crystal  case  functional  remark  result
surface reaction C2H6* → C2H5* + H* on the Si-terminated PtSi(011) surface (axes b < a < c)  -  optB88-vdW//rev-vdW-DF2  not checked against measurements  energy change of the surface reaction, each species adsorbed on its own -1.03 eV
the reaction SiCl2F* → SiClF* + Cl* on Ni/Si-terminated NiSi(111)  -  rev-vdW-DF2  not checked against measurements  energy change of the surface reaction, each species adsorbed on its own -0.55 eV
H/Si(001)-(2×1) with unrebonded SB-type steps  reaction H* + H* → H2(g) (recombinative desorption) at two neighbouring atoms of a step's edge (Ge-H and Ge-H), 4.73 nm² cell  rev-vdW-DF2//r2SCAN+rVV10  not checked against measurements; a state with two lone dangling bonds may have a lower, spin-polarized form; its electronic state is in doubt  reaction energy ΔEr to the isolated products 1.63 eV
pristine Cu(111)  reaction phenol → C6H5O* + H* (by C-H scission), 0.88 nm² cell  rev-vdW-DF2//r2SCAN+rVV10  not checked against measurements  reaction energy from the separated reactants to the adsorbed products 0.18 eV
surface reaction AlCl(ads) + H(ads) → Al(ads) + HCl(ads) on Mo(321)  -  rev-vdW-DF2  this method puts whole depositions too far uphill  energy change of the surface reaction, each species adsorbed on its own 2.30 eV
non-crystalline SiOCN with 11 atom % H (represented by Si40O40N18C10H14)  reaction Si-C + HF → Si-F + H-C of one molecule with one Si-C bond, at one 1.98 Å bond picked for a low transition state, with the attacked Si bonded to 2 O, 1 N and 1 C, and the leaving C to 2 H and 2 Si at angles of 97°, 109° and 140° to the bond  r2SCAN+rVV10  this method missed its lab check on reaction energies; the glass is a bond-switching model  reaction energy ΔE referenced to the isolated molecule and the bare glass, negative if favorable -3.47 eV
amorphous InGaZnO4  reaction Ga-O + H2 → Ga-H + H-O of one molecule with one Ga-O bond, at one 2.11 Å bond picked as typical, with the attacked Ga bonded to 5 O, and the leaving O to 1 Zn, 2 In and 1 Ga at angles of 98°, 110° and 139° to the bond  rev-vdW-DF2 on r2SCAN+rVV10 geometries  the same calculation in r2SCAN+rVV10 missed its lab check on reaction energies; a learned potential made the glass; other bonds change too; the search is unsure in glasses with a metal; reducing the cations instead may be far more favourable  reaction energy ΔE referenced to the isolated molecule and the bare glass, negative if favorable 1.03 eV
bare anatase TiO2(101)  etch step *Ti + *OH + HF(g) → *Ti-F + H2O(g) (HF turning OH into H2O; once the site has reacted with 1 HF), 1.16 nm² cell  RPBE//r2SCAN+rVV10  not checked against measurements; other bonds change too  best-site net reaction energy including product desorption, relative to the separated reactants -0.34 eV
non-crystalline SiO2 with 4.1 surface OH groups per square nanometer  reaction O-H* + HfCpCl3 → O-HfCl3* + CpH (HfCpCl3 = trichloro(cyclopentadienyl)hafnium), 1.45 nm² cell  r2SCAN+rVV10  not checked against measurements; includes a surface proton's move; one patch of a glass that a learned potential made; the reference surface relaxed to a lower form; the slab has a lower form  reaction energy from the separated reactants to the adsorbed products -1.15 eV; reaction energy to the fully separated products, referenced to the separated reactants -0.46 eV; E_des of the gaseous product 0.69 eV
step in which adsorbed CHCCHCCCH and adsorbed O react to give adsorbed CHCCCHCC and adsorbed OH on Ru(10-11)  -  r2SCAN+rVV10//rev-vdW-DF2  not checked against measurements  energy change of the surface reaction, each species adsorbed on its own 0.46 eV
otherwise H-covered Si(001)-(2×1) with an in-plane strain of −1.5%  reaction Cl* + H* → HCl(g) (recombinative desorption) at the two atoms of one dimer (Si-Cl and Si-H), 2.29 nm² cell  r2SCAN+rVV10  not checked against measurements  reaction energy ΔEr to the isolated products 3.07 eV; E_rxn, adsorbed final state, no desorption 2.80 eV; desorption energy of the gas-phase product 0.27 eV
fluorinated silica glass (SiOF) at 7 at.% F (simulated as Si36F8O68)  reaction Si-F + HF → Si-F + HF of one molecule with one Si-F bond, at one 1.59 Å bond picked as typical, with the attacked Si bonded to 1 F and 3 O, and the leaving F to 1 Si  PBE0-D3(BJ) on r2SCAN+rVV10 geometries  the same calculation in r2SCAN+rVV10 missed its lab check on reaction energies; the glass is a bond-switching model; an exchange, so it measures only a rearrangement of the glass  ΔE_rxn (vs. free molecule + empty glass, by-product removed to the gas phase, negative = favourable) 0.00 eV
pristine W(110)  reaction Ru(tmm)(CO)3 → C7H5O3Ru* + H* (by C-H scission; Ru(tmm)(CO)3 = tricarbonyl(trimethylenemethane)ruthenium) at a full inhibitor layer of acetylacetone (enol) (bound by Hacac → C5H7O2* + ½ H2; 2.7 per nm²), 1.48 nm² cell  rev-vdW-DF2//r2SCAN+rVV10  not checked against measurements  reaction energy from the separated reactants to the adsorbed products 1.55 eV
CH3C(C)O(ads) → CH3CO(ads) + C(ads) on Ir(111)  -  rev-vdW-DF2  not checked against measurements  energy change of the surface reaction, each species adsorbed on its own -0.16 eV
Co(tmeda)Cl2* + Al(CH3)2Cl* → Co(tmeda)Cl* + Al(CH3)2Cl2* on the Al/Co-terminated CoAl(110) surface  tmeda: tetramethylethylenediamine  r2SCAN+rVV10//rev-vdW-DF2  this method puts whole depositions too far uphill; the energy of spin polarization is rev-vdW-DF2's; a bond is so stretched that an adsorbate may be little more than its pieces; a pose with a barely broken bond is lower; the slab's lower magnetic state isn't used  energy change of the surface reaction, each species adsorbed on its own -1.31 eV
the reaction WI2* → WI* + I* on Si-terminated tetragonal WSi2(112)  -  r2SCAN+rVV10//rev-vdW-DF2  this method puts whole depositions too far uphill  energy change of the surface reaction, each species adsorbed on its own -0.02 eV